Computed values

| crystal | symmetry | case | method | remark | result |
|---|---|---|---|---|---|
| intermetallic ScAuSn | - | (10$\bar{1}$0) thin film, about 8 Å thick (on the ordered crystal's own axes), with Pd for the outermost Au | GGA-PBEsol | - | workfunction 4.6 eV |
| gold tin arsenide (AuSnAs) | P3m1 | (11$\bar{2}$0) slab, 9.8 Å film | optB88-vdW | - | workfunction 4.8 eV |
| lithium oxide (Li$_2$O) | Fm$\bar{3}$m | Ni replacing Li, 1 in 32 | PBEsol+DMFT | - | maximum dynamically screened moment of a d shell in the paramagnetic state 0.964 Bohr magnetons; maximum equal-time d-shell moment 1.014 Bohr magnetons |
| Ti2VO5 | C2/c | neutral O vacancy (next to 2 Ti and 1 V), 32-atom cell | r²SCAN | - | total magnetic moment per cell 12 Bohr magnetons; max. atomic spin moment m$_s$ 2.025 Bohr magnetons |
| hafnium germanide (Hf$_3$Ge) | P1 | - | r²SCAN+SOC | - | electronic DOS in a window of about ±0.4 eV centered on the Fermi energy 0.793 states/eV per atom |
| PbSnSTe | C2/m | - | r²SCAN | doubtful: the cell's symmetry or starting geometry may have kept it from a lower structure | cell parameter a 7.562 Å; crystal density 6.869 g/cm3; average nearest-neighbour interatomic distance 3.042 Å |
| Ge$_4$C | R$\bar{3}$m | - | GGA-PBEsol | - | cell parameter a 3.713 Å; unit-cell parameter c 46.08 Å |
| strontium molybdenum vanadium oxide (Sr$_4$MoVO$_8$) | Cmmm | neutral vacancy on the Sr sublattice (site 2 of 2), 28-atom cell | r²SCAN+D3(BJ)-ATM | - | electronic DOS in a window of about ±0.4 eV centered on the Fermi energy 0.249 states/eV per atom; max. atomic spin moment m$_s$ 1.094 Bohr magnetons |